R3m GeTe(11-20) covered by Fm-3m Ag(111)
functional: r2SCAN+rVV10
remark: this method failed a lab check: work of separation
W$_{sep}$: 1.09 J/m^2

Ni$_3$Ge–Si(001) interface
functional: r²SCAN
interface energy per unit area: 0.155 J/m^2

P6$_3$/mcm Ti$_5$Si$_3$(10-10) on a Pnma Ba$_3$GeO(010) substrate
functional: r2SCAN+rVV10 with HSE06 band edges
remark: this method failed a lab check: a barrier's change between two metals on one substrate
Schottky barrier to the conduction band: 0.519 eV
Schottky barrier to the valence band: 0.0610 eV

Pnma PbCl$_2$(101)/P4$_2$/mnm TiO$_2$(100) heterojunction
functional: r2SCAN+rVV10 with HSE06 band edges
barrier height for holes going from PbCl$_2$ to TiO$_2$: 0.510 eV
barrier height for electrons going from TiO$_2$ to PbCl$_2$: 1.39 eV